Computed values

Within r²SCAN, a random solid solution of NbₓW₁₋ₓB (x = 0.733) [Cmcm, No. 63] is found to have a mean atomic volume of 11.1 Å³ per atom.
La₂CoC [Immm, No. 71] was studied in r2SCAN+rVV10, where its formation energy equals -0.17 eV per atom.
Within r2SCAN+rVV10, LiI·2H2O [P-1] is found to have a calculated E_g (direct) of 4.38 eV and a calculated band gap with SOC of 4.15 eV.
Within r2SCAN+rVV10 with HSE06 band edges, Ag vacancy in CaLaAgTe3 [P21/m] (in the growth that favours it most) is found to have a formation energy E_f of the defect with charge 0 for a Fermi level at the top of the valence band of 1.12 eV and a formation energy E_f of the defect with charge -1 for a Fermi level at the top of the valence band of 1.15 eV.
The (010) face of AgBiZrS₄ [Imma, No. 74] (terminated by a half-occupied layer of Bi, with S beneath, from the bulk band edges) was studied in HSE, where its E_vac − E_VBM equals 5.30 eV.
The (101) face of MgV₂O₄ [I4₁/a, No. 88] (terminated by a half-occupied layer of V, with Mg beneath, from the bulk band edges) was studied in HSE, where its E_vac − E_VBM equals 4.15 eV.
The (101) face of NdOs₂Si₂ [I4/mmm, No. 139] (Si-terminated, with Os beneath) was studied in r²SCAN, where its vertical relaxation of surface silicon (negative towards the centre of the slab) equals -0.02 Å.
Within r2SCAN with HSE06 band edges, AlGeP [P3m1] is found to have a p-type doping limit above the VBM of -0.56 eV and an n-type doping limit below the CBM of -0.37 eV.
Within r²SCAN, the (110) surface of AgMnSnS4 [Imma] (ending in half a plane of Ag over S, from the bulk band edges) is found to have an E_vac − E_VBM of 5.77 eV.
The (101̄) face of CuWO₃F₂ [P2₁/m, No. 11] (terminated by 2 F, with W beneath, from the bulk band edges) was studied in HSE, where its conduction band minimum below the vacuum level equals 4.59 eV.
Within PBE0, a C atom occupying an O lattice site next to a Ga atom occupying a Zr lattice site in monoclinic zirconia [P2₁/c, No. 14] is found to have an association energy (positive means attraction) for (C_O–Ga_Zr) (q = +2) from C_O (q = +3) + Ga_Zr (q = -1) of 2.49 eV, an association energy (positive means attraction) for (C_O–Ga_Zr) (q = +1) from C_O (q = +2) + Ga_Zr (q = -1) of 2.36 eV and an association energy (positive means attraction) for (C_O–Ga_Zr) (q = -3) from C_O (q = -2) + Ga_Zr (q = -1) of 0.28 eV.
Y on Zr's site next to Y on Zr's site in HfZrO4 [Pc] (an ordered alloy) was studied in HSE (remark: the host may rearrange around Y_Zr–Y_Zr(+1); the host may rearrange around Y_Zr(+1)), where its association energy (positive means attraction) for (Y_Zr–Y_Zr) (q = +1) from Y_Zr (q = 0) + Y_Zr (q = +1) equals 0.90 eV.
Within r2SCAN with HSE06 band edges, a F atom occupying an O lattice site in AgAuO₂ [P2₁/c, No. 14] (in equilibrium with the host's decomposition products) is found to have a formation energy E_f of the defect with charge +1 for a Fermi level at the top of the valence band of 0.50 eV, a formation energy E_f of the defect with charge 0 for a Fermi level at the top of the valence band of 1.63 eV and a formation energy E_f of the defect with charge -1 for a Fermi level at the top of the valence band of 2.90 eV.
The (101̄1) face of breithauptite (nickel antimonide) [P6₃/mmc, No. 194] (Sb-terminated, with Ni beneath) was studied in r²SCAN, where its work function Φ equals 4.65 eV.
A random solid solution of Bi₁₂Ti₀.₆₆₇Sn₀.₃₃₃O₂₀ [I23, No. 197] was studied in r²SCAN, where its formation energy equals -1.43 eV per atom.
Within r²SCAN, the (101̄1) face of hcp magnesium (Mg-terminated, with Mg beneath) is found to have a vertical relaxation of surface magnesium (negative towards the centre of the slab) of 0.03 Å.